* α-cristobalite SiO2(101) with 4.9 single silanols per nm², band of the torsion of OH bonded to Zr (one mode per cell) at the reacting site after the step Zr-O-H* + HfCl4 → Zr-O-HfCl3* + HCl (earlier: ZrCl4 binds at O-H and loses Cl as HCl, then H2O replaces the grafted group's Cl with OH, releasing HCl (three times)), 1.6 nm² cell: rev-vdW-DF2 (remark: such values missed their lab check in r2SCAN+rVV10; the product may have lower forms; less sure, as it couples to atoms that were held) harm. freq. 362 cm⁻¹
* otherwise H-terminated Si(110), band of the Si-H stretch of SiH bonded to Ge and two Si (one mode per cell) at the reacting site after the step GeH4(g) → GeH3* + H* (at two bonded surface atoms (bare Ge and bare Ge)), A_cell = 1.3 nm²: GGA-PBEsol (remark: the product may have lower forms) harm. freq. 2083 cm⁻¹
* OH-covered monoclinic HfO2(-111) (2.3 terminal OH nm⁻², 2.3 bridging OH nm⁻²), band of the bend of OH bonded to two Hf (the lower in wavenumber of 2 such; one mode per cell) at the reacting site after the step O-H* + ZrCl4 → O-ZrCl3* + HCl, A_cell = 1.3 nm²: r2SCAN+rVV10 (remark: such values missed their lab check in r2SCAN+rVV10; the product may have lower forms) harm. freq. 928 cm⁻¹, harmonic wavenumber ν̃ of the deuterated analogue (D instead of H) 674 cm⁻¹